First-principles data

With DFT-PBEsol, we obtain for a neutral O vacancy in La5B2N4O2 in P-1 (26-atom cell) (remark: doubtful: it relaxed to a cell whose proportions differ from the given one's by over 8%) a DOS within ~0.4 eV of E_F of 0.323 states/eV per atom. Calculations on La3AuZn2(110) in #123 (film 7.9 angstroms in thickness) with DFT-HSE06 (remark: doubtful: it includes the strain energy of another functional's geometry) yield a surface energy per unit area of 0.86 J m⁻². Calculations on In2TeS4(100) in #87 (film 14.5 angstroms in thickness) with WC yield an electron affinity (EA) of 4.55 eV. Calculations on MnFe2PtNi2 in #99 with DFT-PBEsol (remark: not the ground state) yield a magnetic moment per atom of 1.74 Bohr magnetons per atom. Calculations on InS in Pnnm with HISS yield a theoretical width of the largest electronic gap close to E_F of 2.556 eV and a theoretical HOMO-LUMO energy gap ΔE_HL of 2.556 eV. When it is measured, the band gap is 2.07 eV (β, orthorhombic, indirect). With r2SCAN+SOC, we obtain for Ba5CaMg4(101) in #123 (film 12.7 angstroms in thickness) (remark: doubtful) a DOS within ~0.2 eV of E_F of 1.141 states/eV per atom. Calculations on InGaAlSb3 in #38 with TM yield a DOS within ~0.4 eV of E_F of 0.346 states/eV per atom. Calculations on Ca5MgS6(010) in #12 (film 11.8 angstroms in thickness) with DFT-PBEsol yield an ionization energy of 4.40 eV.